We ran r2SCAN on a neutral Ar interstitial in Ga2In9Mg (P4/mmm) (24-atom supercell, referenced to the pure elements) (remark: doubtful: it includes the strain energy of another functional's geometry) and found that its E_f is 1.3 eV. We ran MACE-MPA-0 (machine-learned potential) on a neutral O interstitial in AgCuAl6 (Fm-3m) (32-atom cell, from the pure elements) and found that its E_f is -3.7 eV. We ran r2SCAN on a neutral Zr vacancy in C4Hf3Zr (P4/mmm) (32-atom supercell, referenced to the pure elements) and found that its E_f is 9.5 eV. We ran SevenNet-0 (machine-learned potential) on a neutral Ba vacancy in BaH4Ti (R-3m) (42-atom supercell, referenced to the pure elements) (remark: doubtful: the cells may differ in a second way, such as a distortion that only some of them made, so their differences needn't come from the stated change) and found that its E_f is -1.7 eV. We ran r2SCAN on neutral Sc on the Ag site in AgSc2Si2 (P4/mbm) (30-atom supercell, referenced to the pure elements) and found that its E_f is -0.4 eV. When neutral Te on the Zn site in KLiTe2Zn (I-4m2) (25-atom supercell, referenced to the pure elements) is calculated with r2SCAN, the E_f is 2.4 eV. When neutral Al on the Ga site (site 2 of 3) in AlAs7Ga3In3 (P1) (28-atom supercell, referenced to the pure elements) is calculated with r2SCAN+D4 (remark: doubtful: it includes the strain energy of another functional's geometry), the E_f is -0.4 eV. When a neutral Pt vacancy (5-fold site) in InLa2Pt3Si4 (P-4m2) (30-atom supercell, referenced to the pure elements) is calculated with r2SCAN+D3(BJ) (remark: doubtful: it includes the strain energy of another functional's geometry), the E_f is 2.9 eV. When a neutral Ag vacancy (6-fold site) in Ag3Br6Cs (P1) (30-atom supercell, referenced to the pure elements) is calculated with PBEsol, the E_f is 1.2 eV. We ran PBEsol on a neutral Ir vacancy in Mg4IrCu3 (P4/mmm) (32-atom cell, from the pure elements) and found that its E_f is 0.7 eV. When a neutral As vacancy in Ga3AlP2As2 (Fmm2) (32-atom cell, from the pure elements) is calculated with HSE06 (remark: doubtful: it includes the strain energy of another functional's geometry), the E_f is 3.8 eV. We ran HSE06 on a neutral F interstitial in Ca2InO6Os (P21/c) (40-atom supercell, referenced to the pure elements) (remark: not the ground state; doubtful: it includes the strain energy of another functional's geometry) and found that its E_f is 0.2 eV. We ran PBEsol+D3(BJ) on a neutral Ge vacancy in magnesium orthogermanate (Mg2GeO4) (Fddd) (28-atom supercell, referenced to the pure elements) (remark: doubtful: it includes the strain energy of another functional's geometry) and found that its E_f is 11.4 eV. We ran r2SCAN+rVV10 on neutral Ga on the Sn site in GaSn2Y6 (P-62m) (27-atom supercell, referenced to the pure elements) and found that its E_f is 0.8 eV. We ran r2SCAN+D3(BJ) on a neutral Se vacancy (site 5 of 7) in Hf2Zr2SSe7 (P3m1) (48-atom cell, from the pure elements) and found that its E_f is 4.3 eV. When a neutral Pt vacancy (site 2 of 4) in Ca2P3Pt7Sc (I-4m2) (26-atom supercell, referenced to the pure elements) is calculated with LDA (remark: doubtful: it includes the strain energy of another functional's geometry), the E_f is 2.0 eV. We ran r2SCAN on a neutral Cu interstitial in AtCoO6Ra (P312) (27-atom supercell, referenced to the pure elements) (remark: doubtful) and found that its E_f is 2.2 eV. When a neutral C vacancy in Al4CN2O (I-42m) (40-atom cell, from the pure elements) is calculated with MACE-MPA-0 (machine-learned potential), the E_f is 2.5 eV. We ran optPBE-vdW on a neutral native Mo interstitial in BaMoO3 (P63/mmc) (40-atom supercell, referenced to the pure elements) (remark: doubtful: it includes the strain energy of another functional's geometry) and found that its E_f is 6.0 eV. We ran HSE06 on neutral In on the Al site (site 1 of 4) in Al3InP4 (P-4m2) (32-atom supercell, referenced to the pure elements) and found that its E_f is 0.9 eV. When a neutral V-on-W antisite (site 2 of 2) in V2W3N5 (P-6m2) (40-atom cell, from the pure elements) is calculated with LDA (remark: doubtful: it includes the strain energy of another functional's geometry), the E_f is -2.3 eV. We ran SOGGA on a neutral Al vacancy (site 4 of 4) in Al7Ni5Rh2 (P2/m) (28-atom supercell, referenced to the pure elements) and found that its E_f is 2.8 eV. When a neutral Ir vacancy in FeIr2Mg (P4/mmm) (32-atom supercell, referenced to the pure elements) is calculated with LDA (remark: doubtful: it includes the strain energy of another functional's geometry), the E_f is 2.5 eV. We ran LDA on neutral Si on the Hg site in HgSe4SiTl2 (I-42m) (32-atom supercell, referenced to the pure elements) (remark: doubtful: it includes the strain energy of another functional's geometry) and found that its E_f is 0.7 eV. When a neutral He interstitial in CaO4Sr3 (Pm-3m) (32-atom supercell, referenced to the pure elements) is calculated with AM05 (remark: doubtful: it includes the strain energy of another functional's geometry), the E_f is 1.2 eV. When a neutral H interstitial in Al2InN3 (Imm2) (54-atom supercell, referenced to the pure elements) is calculated with LDA (remark: doubtful: it includes the strain energy of another functional's geometry), the E_f is 1.5 eV. We ran AM05 on neutral Sc on the In site in Al6InN8Sc (P3m1) (64-atom supercell, referenced to the pure elements) (remark: doubtful: it includes the strain energy of another functional's geometry) and found that its E_f is -4.0 eV. When a neutral native Al interstitial in Al7As4GaSb4 (R3) (32-atom supercell, referenced to the pure elements) is calculated with HSE06 (remark: doubtful: it includes the strain energy of another functional's geometry), the E_f is 1.9 eV. When neutral Mg on the Ni site in Mg2Ni3Si Laves phase (24-atom supercell, referenced to the pure elements) is calculated with HSE06 (remark: doubtful: it includes the strain energy of another functional's geometry), the E_f is 1.6 eV. We ran PET-OMat-S (machine-learned potential) on neutral Pt on the Mo site (site 3 of 3) in AlMo5PtRu (Pmm2) (32-atom supercell, referenced to the pure elements) and found that its E_f is 0.6 eV. When a neutral Ga vacancy (site 2 of 7) in AlAs7Ga7Sb (R3m) (48-atom supercell, referenced to the pure elements) is calculated with HSE06 (remark: doubtful: it includes the strain energy of another functional's geometry), the E_f is 2.1 eV. When a neutral Cu vacancy in CaCu2Sr2 (P4/mbm) (30-atom supercell, referenced to the pure elements) is calculated with MACE-MPA-0 (machine-learned potential), the E_f is 0.4 eV.